DFT results

Ge3Si (space group C2/m), -3% biaxial strain in the (001) plane by Tersoff (force field) => min. optical phonon freq. at Γ (imag. as negative) 111.0 cm^-1
BaS (space group P63/mmc) by PET-OMat-S (machine-learned potential) => min. optical phonon freq. at Γ (imag. as negative) 44.94 cm^-1
carbon, isolated sheet, under an in-plane biaxial strain of +1.6% by GFN1-xTB (tight binding) => min. optical phonon freq. at Γ (imag. as negative) 783.5 cm^-1
BiGaN$_2$ (space group R$\bar{3}$m) by PBE => min. optical phonon freq. at Γ (imag. as negative) -118.6 cm^-1
ordered Mg$_{0.4}$Zn$_{0.6}$O (space group I$\bar{4}$m2) by SevenNet-0 (machine-learned potential) => min. optical phonon freq. at Γ (imag. as negative) 93.41 cm^-1
β-H$_2$NiO$_2$, P = 1 GPa by r²SCAN+rVV10 => min. optical phonon freq. at Γ (imag. as negative) 338.0 cm^-1
Cd$_6$Se$_5$Te (space group Cm) by PET-MAD-S 1.6 (machine-learned potential) => min. optical phonon freq. at Γ (imag. as negative) 25.82 cm^-1
ScAl$_5$N$_6$ (space group P3m1) by PET-MAD-S 1.6 (machine-learned potential) => min. optical phonon freq. at Γ (imag. as negative) 84.07 cm^-1
In4GaAlSb6 (space group P3m1) by r2SCAN => min. optical phonon freq. at Γ (imag. as negative) 24.64 cm^-1
antifluorite magnesium plumbide, uniaxial [110] strain of +2% by PET-OMat-S (machine-learned potential) => min. optical phonon freq. at Γ (imag. as negative) 153.4 cm^-1
RuCoAl$_2$ (space group Fm$\bar{3}$m) by r2SCAN => min. optical phonon freq. at Γ (imag. as negative) 236.2 cm^-1
Nb2RuCu (space group P4mm) by PBEsol => min. optical phonon freq. at Γ (imag. as negative) 147.9 cm^-1
GeSi7 (space group Amm2), at 1.5 GPa by PET-OMAD-S (machine-learned potential) => min. optical phonon freq. at Γ (imag. as negative) 77.34 cm^-1
Ga$_5$AlAs$_6$ (space group C222) by GFN1-xTB (tight binding) => min. optical phonon freq. at Γ (imag. as negative) 58.71 cm^-1
Al3As2Sb (space group I-4m2), +2% biaxial strain in the (001) plane, other dimensions held by r2SCAN => min. optical phonon freq. at Γ (imag. as negative) 81.36 cm^-1, average ε$_∞$ 9.256, zero-frequency electronic refractive index (directional average) 3.042
Mg$_2$Hg$_4$S$_3$Te$_3$ (space group P3m1) by PET-MAD-S 1.6 (machine-learned potential) => min. optical phonon freq. at Γ (imag. as negative) 14.91 cm^-1
CsBiF6 (space group R-3) by PBEsol (remark: doubtful) => min. optical phonon freq. at Γ (imag. as negative) 62.90 cm^-1
HfTiV$_2$O$_8$ (space group Imm2) by PET-OMat-S (machine-learned potential) => min. optical phonon freq. at Γ (imag. as negative) -82.31 cm^-1
wurtzite indium phosphide, uniaxial [1$\bar{1}$00] strain of +0.8% by Vashishta (force field) => min. optical phonon freq. at Γ (imag. as negative) 75.71 cm^-1
MoSe2, sheet, -1.5% biaxial strain in its plane by Stillinger-Weber (force field) => min. optical phonon freq. at Γ (imag. as negative) 166.8 cm^-1
MgZnSeTe (space group Pmm2), biaxial ε$_∥$ = +1.5%, (001) plane by PBEsol => min. optical phonon freq. at Γ (imag. as negative) 55.83 cm^-1
ordered HgSe$_{0.4}$Te$_{0.6}$ (space group I$\bar{4}$m2) by PBEsol => min. optical phonon freq. at Γ (imag. as negative) 16.56 cm^-1
Li$_2$PdAl (space group F$\bar{4}$3m) by PBE => min. optical phonon freq. at Γ (imag. as negative) 194.2 cm^-1
zinc-blende manganese mononitride, biaxial ε$_∥$ = -1%, (110) plane by PET-OMat-S (machine-learned potential) => min. optical phonon freq. at Γ (imag. as negative) 553.2 cm^-1
alpha-ditungsten carbide (space group P$\bar{3}$m1), biaxial ε$_∥$ = +1.6%, (0001) plane by MACE-MPA-0 (machine-learned potential) => min. optical phonon freq. at Γ (imag. as negative) 75.57 cm^-1
Sc3Al2GaN6 (space group R3) by PET-OMAD-S (machine-learned potential) => min. optical phonon freq. at Γ (imag. as negative) 133.1 cm^-1
lithium indium oxide (space group R$\bar{3}$m) by PET-OMAD-S (machine-learned potential) => min. optical phonon freq. at Γ (imag. as negative) 122.7 cm^-1
ordered In$_2$S$_{2.5}$Se$_{0.5}$ (space group C2), uniaxial [100] strain of +0.5% by PET-OMAD-S (machine-learned potential) => min. optical phonon freq. at Γ (imag. as negative) 56.16 cm^-1
Y$_2$ScAlO$_6$ (space group P4/mmm) by PBEsol => min. optical phonon freq. at Γ (imag. as negative) -249.5 cm^-1
paraelectric lithium niobate by PBE => min. optical phonon freq. at Γ (imag. as negative) -212.7 cm^-1
Hf2Ti2CN3 (space group Cm) by PET-MAD-S 1.6 (machine-learned potential) => min. optical phonon freq. at Γ (imag. as negative) 123.1 cm^-1
PdTe2 (space group P-3m1), at 4 GPa by PET-MAD-S 1.6 (machine-learned potential) => min. optical phonon freq. at Γ (imag. as negative) 75.94 cm^-1